Computed values

formula, space group, method, result
C32H30Cl2N6Pd, C2, r2SCAN+rVV10 shifted to the HSE06 gap, optical absorption edge at 1 μm⁻¹ (direct transitions only) 4.50 eV; calculated E_onset − E_g 0.09 eV; optical absorption edge at 10 μm⁻¹ (direct transitions only) 4.64 eV; coefficient of direct absorption for 589 nm light 0.00 per μm; limiting efficiency of a 0.5-micrometre-thick solar cell based on the direct absorption spectrum 0.0 %
Cl6CrLiPb, P-31c, r2SCAN+U, spacing between the uppermost valence band and the next one of like spin 0.09 eV
Zr6RhBi2, P-62m, r²SCAN, calculated band gap with SOC 0.00 eV
O6Sb2Sn, P-31m, r2SCAN shifted to the HSE06 gap, long-wavelength refractive index 2.10; high-frequency relative permittivity 4.42; n at 589 nm 2.21; optical birefringence (λ → ∞) 0.017; birefringence at 589 nm 0.066; optical absorption edge at 1 μm⁻¹ (direct transitions only) 2.72 eV